Simulation summary

1. WF6 on the clean C(100) (2×1) surface, dimers symmetric, coverage 0.99 per nm², reacted: split into WF4 (on C) and 2 × F (on C), 2 W-F bonds opened: HSE06-D3//r2SCAN+rVV10 (remark: the same calculation in r2SCAN+rVV10 missed its lab check; other products may be lower) adsorption energy of the reacted state relative to the gas-phase molecule (negative if exothermic) -2.48 eV
2. polar orthorhombic (Pca21) ZrO2 with Sr on 3.12% of the cation sites, compensating vacancies on 1.56% of the O sites and uncompensated vacancies on 1.56% of the O sites, stress-free, one quasi-random Zr31SrO62 cell: DFT (LDA) (remark: not checked against measurements) polycrystalline bulk modulus in the Hill approximation 211 GPa, shear modulus (Voigt–Reuss–Hill average) 99 GPa
3. OH adsorbed on amorphous Ta2O5 with 4.7 OH per nm², molecularly adsorbed at 0.79 per nm²: r2SCAN+rVV10 (remark: one small patch, and a learned potential made the glass; the surface is metastable, as it has a lower form; at best metastable, as a reacted form is lower in r2SCAN+rVV10) shortest O-Ta bond length between adsorbate and surface 1.91 Å, largest O-H bond length change upon adsorption -0.013 Å
4. (Sr, Hf) co-doped layered hexagonal AlN with 4.17% Sr and 4.17% Hf on the cation sites, layers held flat, zero pressure, one Al44Sr2Hf2N48 SQS: r2SCAN+rVV10 effective number of nearest neighbors of N 4.4, average length of bonds to N 1.959 Å
5. amorphous oxide of In and Ga in the atomic ratio 1:2, In atom (neighbours O at 2.12, 2.15, 2.17, 2.19, 2.29 and 2.31 Å; nearest metal Ga at 3.15 Å), pristine structure from quench run 3: r2SCAN ΔSCF (remark: not checked against measurements; a learned potential made the glass) ΔBE(In 3d) relative to the In mean in the defect-free film 0.18 eV
6. beta-gallium(III) oxide (C2/m), aluminum–titanium complex (Al_Ga–Ti_Ga), charge 0, spin 1/2, on the Ga site with 6 O at a mean 2.00 Å and the Ga site with 6 O at a mean 2.00 Å, about C1 symmetry, nucleus: Ga with 4 O at 1.83 to 1.87 Å, 3.44 Å from the atom with the most spin: PBEsol on HSE06 geometries e²qQ/h for ⁶⁹Ga 15.4 MHz, spin density integrated over the atom's Voronoi cell 0.001 electrons
7. β-Ga2O3 (C2/m) with As on 8.33% of the Ga sites (3.2×10²¹ cm⁻³), periodic array of neutral dopants, site beside 6 O, at the undoped r2SCAN lattice, site symmetry m, no spin-orbit coupling: TASK on r2SCAN geometries (remark: not checked against measurements; the conduction band edge is ill-defined) ΔE_C on doping, lowest sublevel of the split edge -2.637 eV, spectral weight of the lowest level of the split conduction band edge 28 %, E(2nd-lowest split CBM level, doped) − E_CBM(undoped) 0.573 eV, CB-edge spectral weight in the 2nd-lowest split level 69 %
8. amorphous In-Ga-Zn oxide (In:Ga:Zn = 2:1:3), O atom (neighbours Ga at 1.81 Å (which has 4 O), Zn at 2.01 Å (4 O), Zn at 2.09 Å (4 O), Zn at 2.13 Å (5 O)), defect-free, quenched sample 5: r2SCAN ΔSCF (remark: not checked against measurements; a learned potential made the glass) ΔBE(O 1s) relative to the O mean in the defect-free film 0.17 eV
9. 2×1-reconstructed (100) face of silicon with one hydrogen atom chemisorbed on every dimer atom, gain peak (mostly the C-C stretch of CH bonded to two C) in the infrared difference spectrum (after less before, reacting groups only, field normal to the surface, 20 cm-1 line width) of the step Si-H* + SiPh(OMe)3 → Si-SiPh(OMe)2* + MeOH, supercell cross-section 1.2 nm²: r2SCAN+rVV10 (remark: not checked against measurements; the product may have lower forms) height-matched single-line IR intensity gained per simulation cell 6.8 km/mol
10. zincblende Si0.5Ge0.5, nickel on the silicon site (Ni_Si), an ordered alloy, charge +1, spin 1/2, about C3v symmetry, nucleus: Ni with 4 Ge at 2.31 to 2.35 Å, part of the defect and with the most spin: r2SCAN on HSE06 geometries (remark: not checked against measurements; sensitive to the k-mesh; rough, as it's sensitive to the k-mesh) ⁶¹Ni quadrupole coupling constant -20.6 MHz
11. ZrF4(100) in the β phase, reaction Zr(acnac)* + F* + Hacnac(g) → Zr(acnac)2* + HF(g) (acnac = 4-iminopent-2-en-2-olate) at a top Zr atom (originally bonded to 6 F), 1.54 nm^2 surface supercell: ωB97M-V//r2SCAN+rVV10 (remark: not checked against measurements; a state may be metastable; crowded by its periodic images) ΔE_rxn for the ligand-uptake step 0.21 eV
12. Al2Sc (Fd-3m), free-standing 0.62 nm thick (110) film, 5 atomic layers, both faces Al-terminated: DFT (r2SCAN) (remark: magnetic here, unlike the bulk, perhaps spuriously; functionals differ widely on its moments) largest local magnetic moment on any atom 0.10 μB, lowest site magnetic moment (largest moment taken as positive) 0.00 μB, Σμ_i over all atoms in the 14-atom cell 0.40 μB
13. zinc oxide, nitrogen–sodium complex (N_O–Na_Zn), charge +2, spin 1, about C1 symmetry, nucleus: O with 4 Zn at 1.93 to 1.98 Å, 2.99 Å from the atom with the most spin: hybrid DFT (HSE06) ¹⁷O principal hyperfine coupling constant (smallest in magnitude) -1.62 MHz, ¹⁷O HFC principal value A_ii (second largest in magnitude) -1.69 MHz, oxygen-17 hyperfine interaction tensor eigenvalue farthest from zero -5.84 MHz, core correction A_1c to the ¹⁷O Fermi-contact hyperfine coupling 0.92 MHz
14. the aqueous cleavage of the Ge-N bond of GeF3-NH2 (a cluster model of the oxidised surface of a nitride of Ge) by HF2⁻, 3 further explicit waters, etchant at 1 mol/L, associative path: PBE0-D3(BJ)/SMD//B3LYP-D4 (remark: this method missed its lab check; no saddle was found, so a constrained structure stands in for it) ΔG of TS1 for Ge-O bond formation at 25 °C with respect to the separate reactants 30.5 kJ/mol
15. aqueous HF/H3O⁺ cleavage of the Ge–Ge bond in Ge(GeH3)2(OH)–GeH3, a cluster model for germanium, 3 extra explicit H2O, [preassociated etchant] = 1 M, associative mechanism: ωB97M-V/C-PCM//B3LYP-D4 (remark: this method missed its lab check; a structure keeps a stray imaginary mode) G(TS1) − G(separated reactants) for Ge–F bond formation with H transfer at 25 °C 18.4 kJ/mol
16. alpha-aluminum oxide (R-3c), gallium–yttrium complex (Ga_Al–Y_Al), charge +1, spin 1/2, about C1 symmetry, nucleus: O with 3 Al at 1.87 to 2.00 Å, with the most spin: DD-PBE0 on HSE06 geometries isotropic hyperfine interaction with the oxygen-17 nucleus -51.8 MHz, ¹⁷O anisotropic hfi parameter (A∥ − a)/2 -116 MHz, nuclear quadrupole coupling constant of ¹⁷O -12.5 MHz, spin density integrated over the atom's Voronoi cell 0.731 electrons
17. gallium nitride, gold at an interstitial site (Au_i), charge +2, spin 1/2, about Cs symmetry, nucleus: Ga with 4 N at 1.89 to 1.93 Å, 1.89 Å from the atom with the most spin, mean of 2 alike: hybrid DFT (HSE06) (remark: the isotropic part lacks core polarization) ⁶⁹Ga principal hyperfine coupling constant (smallest in magnitude) -76.4 MHz, gallium-69 hyperfine parameter along the principal axis of second-strongest coupling -78.1 MHz, principal value of A(⁶⁹Ga) with the greatest magnitude -79.7 MHz
18. orthorhombic antimony sulfide, yttrium on the antimony site (Y_Sb), substitutional on Wyckoff letter c (multiplicity 4), sulfur coordination number 5, mean neighbour distance 2.70 Å: hybrid DFT (HSE06) (remark: a lower state may be missing; a further charge may be stable) max. stable charge state q 2 e, lowest stable charge state q -2 e
19. SiH2I/CoSi2(111) (Si termination, CO precoverage 3.6 nm⁻²), cell cross-section 1.12 nm^2: rev-vdW-DF2 net Bader charge of the adsorbate 0.06 e, ΔΦ_ads -0.15 eV, largest harmonic frequency of the adsorbed species 2113 cm-1
20. monoclinic zirconium dioxide (P2_1/c), lanthanum–tantalum complex (La_Zr–Ta_Zr), charge 0, atom: O with 1 Ta at 1.94 Å, 1 Zr at 2.12 Å and 1 La at 2.45 Å, 1.9 Å from the defect: PBEsol ΔSCF on r2SCAN geometries (remark: such values missed their lab check) O 1s XPS chemical shift vs. the equivalent site in the defect-free crystal 0.09 eV, ΔE_B(O 1s) relative to the perfect-crystal O site average -0.13 eV
21. amorphous oxide of In and Zn in the atomic ratio 1:2, In atom (with a share of the trapped electrons; neighbours O at 2.11, 2.16, 2.24 and 2.26 Å; nearest metal In at 2.98 Å; 3.97 Å from the defect) at interstitial H (charge -1; as a hydroxyl; nearest metals Zn at 2.7 Å, In at 2.7 Å, Zn at 2.8 Å, Zn at 3.1 Å and Zn at 3.1 Å): LAK on r2SCAN geometries (remark: such values missed their lab check, which had only other elements; a learned potential made the glass; it may ionize in a larger cell; metals trap two of the electrons, and in HSE06 such forms are almost never as stable as charge +1; includes a lasting rearrangement of the glass) ¹¹⁵In nuclear quadrupole coupling constant (C_Q) 279 MHz, electric field gradient asymmetry parameter 0.55
22. glassy As2Se3, reaction As-Se + HF → As-F + H-Se of one molecule with one As-Se bond, single typical site: bond length 2.41 Å, As under attack with 3 Se neighbors, departing Se with 2 As neighbors and a bond angle of 94°: transition-state theory on r2SCAN+rVV10 (remark: not checked against measurements; a learned potential made the glass; may be several orders of magnitude too high; the highest of 2 saddles; no tunnelling or back reaction) log10(k/s⁻¹) at 25 °C, with the molecule already next to the bond -10.2, reaction rate per bond at 25 °C in equilibrium with a gas reservoir at 1 bar (log10 of the value in s⁻¹) -10.4
23. freestanding (110)-oriented nonpolar Pbcn Hf0.5Zr0.5O2 thin film with a thickness of 4 cation layers, Miller indices referred to a 5.0 × 5.7 × 5.2 Å cell, alternating Hf and Zr planes, 2 H2O adsorbed per 39 Å² cell on each surface: one-shot HSE06 on r2SCAN+rVV10 orbitals and geometries (remark: not checked against measurements; sensitive to the arrangement of H; the k-mesh can miss a band edge) ionisation energy (mean of both faces) 8.18 eV, χ (mean of both faces) 1.70 eV, computed electronic band gap (counting any surface states) 6.48 eV
24. the reaction HI* → H* + I* on Ir(111) precovered with 2.9 CH2CHCH2 per nm², 1.03 nm² cell: rev-vdW-DF2 (remark: this method missed its lab check on clean surfaces' barriers; any barrier to entering the layer is left out; no saddle, as the path falls straight to the products) apparent barrier along the proposed path, referenced to the gas-phase reactant -0.65 eV